{"compound": "CuAu-I ordered InGaAs2", "space_group": "P-4m2", "system": "interstitial H next to interstitial H, In and Ga in alternate (001) planes (the real alloy is mostly random), charge 0, atom: Ga with 4 As at 2.46 to 2.48 Å, 5.1 Å from the defect", "method": "PBEsol ΔSCF on r²SCAN geometries", "remark": "such values missed their lab check, which had only other elements; one k-point can split like atoms by about 0.3 eV", "Ga 2p BE shift vs. pristine crystal [eV]": -0.04}
{"compound": "gallium nitride", "system": "V_{N}–V_{Ga}, charge 0, atom: Ga with 3 N at 1.86 to 1.88 Å, 2.3 Å from the defect", "method": "HSE06 ΔSCF on r²SCAN geometries", "remark": "such values missed their lab check, which had only other elements", "Ga 2p BE shift vs. pristine crystal [eV]": 1.17}
{"compound": "amorphous In-Ga-Zn oxide (In:Ga:Zn = 2:3:1)", "system": "Ga atom (neighbours O at 1.84, 1.86, 1.87, 1.88 and 2.14 Å; nearest metal Zn at 3.05 Å; 2.36 Å from the defect) at interstitial H (charge +1; as a hydroxyl; nearest metals Ga at 2.4 Å, In at 2.4 Å, Zn at 2.5 Å, Ga at 2.6 Å and Ga at 2.9 Å)", "method": "LAK ΔSCF on r²SCAN geometries", "remark": "not checked against measurements; a learned potential made the glass; without the cell's charged background, about 0.2 eV higher per unit of positive charge", "EB(Ga 2p) − ⟨EB(Ga 2p, defect-free film)⟩ [eV]": 0.13}
{"compound": "β-gallium oxide", "system": "V_{O}–V_{Ga}, charge -1, on the Ga site with 4 O at 1.84 to 1.87 Å, the Ga site with 4 O at 1.84 to 1.87 Å, the O site with 3 Ga at 1.84 to 1.94 Å and the Ga site with 4 O at 1.84 to 1.87 Å, atom: Ga with 6 O at 1.88 to 2.19 Å, part of the defect", "method": "r²SCAN ΔSCF", "remark": "such values missed their lab check, which had only other elements", "Ga 2p BE shift referenced to the mean over Ga sites in the pristine host [eV]": -0.91, "initial-state contribution to the Ga 2p core-level shift relative to the average over Ga sites in the perfect crystal [eV]": -0.92, "final-state relaxation contribution to the Ga 2p BE shift from the perfect-lattice Ga site average [eV]": 0.01}
{"compound": "amorphous In-Ga-Zn oxide (In:Ga:Zn = 1:3:2)", "system": "Ga atom (with a share of the trapped electrons; neighbours O at 1.90, 1.91 and 1.95 Å; nearest metal Zn at 2.36 Å; 3.81 Å from the defect) at an O vacancy holding one H (charge -1; as H on metal; the missing O was bonded to 2 In, 1 Ga and 1 Zn; nearest metals Ga at 1.8 Å, In at 1.9 Å, Zn at 2.6 Å, In at 3.0 Å and Ga at 3.6 Å)", "method": "HSE06 ΔSCF on r²SCAN geometries", "remark": "not checked against measurements; a learned potential made the glass; it may ionize in a larger cell; metals trap two of the electrons, and in HSE06 such forms are almost never as stable as charge +1; without the cell's charged background, about 0.2 eV higher per unit of positive charge", "EB(Ga 2p) − ⟨EB(Ga 2p, defect-free film)⟩ [eV]": -1.42}
{"compound": "amorphous indium gallium zinc oxide with an atomic ratio of In:Ga:Zn = 3:1:1", "system": "Ga atom (neighbours O at 1.87, 1.90, 1.92 and 2.02 Å; H at 1.67 Å; nearest metal Zn at 2.92 Å; 1.68 Å from the defect) at an O vacancy holding one H (charge +1; as H on metal; the missing O was bonded to 3 In and 1 Ga; nearest metals Ga at 1.7 Å, In at 2.3 Å, In at 2.6 Å, In at 2.7 Å and In at 3.3 Å)", "method": "LAK ΔSCF on r²SCAN geometries", "remark": "not checked against measurements; a learned potential made the glass; without the cell's charged background, about 0.2 eV higher per unit of positive charge", "EB(Ga 2p) − ⟨EB(Ga 2p, defect-free film)⟩ [eV]": -0.06}
{"compound": "amorphous InGaZnO4 of low density (5.53 g/cm³)", "system": "Ga atom (neighbours O at 1.79, 1.80, 1.89 and 1.93 Å; nearest metal In at 3.04 Å), defect-free, quenched sample 5", "method": "LAK ΔSCF on r²SCAN geometries", "remark": "not checked against measurements; a learned potential made the glass", "EB(Ga 2p) − ⟨EB(Ga 2p, defect-free film)⟩ [eV]": 0.52}
{"compound": "amorphous In-Ga oxide (In:Ga = 1:5)", "system": "Ga atom (neighbours O at 1.95, 1.96, 1.98 and 1.99 Å; H at 1.72 Å; nearest metal Ga at 3.00 Å; 1.72 Å from the defect) at an O vacancy holding one H (charge +1; as H on metal; the missing O was bonded to 3 Ga; nearest metals Ga at 1.9 Å, Ga at 2.1 Å, Ga at 2.3 Å, In at 3.0 Å and Ga at 3.4 Å)", "method": "LAK ΔSCF on r²SCAN geometries", "remark": "not checked against measurements; a learned potential made the glass; without the cell's charged background, about 0.2 eV higher per unit of positive charge", "EB(Ga 2p) − ⟨EB(Ga 2p, defect-free film)⟩ [eV]": 0.53}